DFT results

LDA predicts that CaMnSn (space group P4/nmm, no. 129) (remark: not the ground state) has a DOS near EF (about ±0.2 eV) of 0.924 states/eV per atom, a spin polarization P close to the Fermi level of -36.64 % and a largest local magnetic moment (spin contribution) of 3.772 μB.
optB88-vdW gives ZrAuLi₂ (space group Pmm2, no. 25) a DOS near EF (about ±0.2 eV) of 0.627 states/eV per atom and a mean carrier speed at the Fermi energy of 3.606 10⁵ m/s.
AM05 gives V₃Al (space group Pm3̄n, no. 223) a DOS near EF (about ±0.2 eV) of 1.801 states/eV per atom, a spin polarization P close to the Fermi level of 1.36 % and a largest local magnetic moment (spin contribution) of 0.207 μB.
HSEsol gives ZrTiLiIn (space group P4mm) a DOS near EF (about ±0.2 eV) of 0.342 states/eV per atom.